Simulation summary

RPBE on rescaled rev-vdW-DF2 geometries gives inward diffusion of O at the Ni/Si-terminated NiSi(111) surface (axes b < a < c, 1.3 O atoms/nm², from its most stable site up to 2.15 Å deep to that 2.15 to 4.3 Å deep) (remark: not checked against measurements; a host atom moved far off its site; metastable, as a structure with a displaced host atom lies over 1 eV lower; the saddle leads to a state with a displaced host atom; not the effective barrier, as the route passes a lower minimum that would trap the atom) an energy of the saddle point relative to the starting site (without zero-point energy) of 0.38 eV.
BEEF-vdW on rescaled rev-vdW-DF2 geometries gives inward diffusion of B at the Al-terminated RuAl(100) surface (1.4 B atoms/nm², from its most stable site up to 2.15 Å deep to that 2.15 to 4.3 Å deep) (remark: not checked against measurements; metastable, as a structure with a displaced host atom lies lower; a lower minimum on the outer side makes the barrier from there higher; not the effective barrier, as the route passes a lower minimum that would trap the atom) an energy of the saddle point relative to the starting site (without zero-point energy) of 0.59 eV.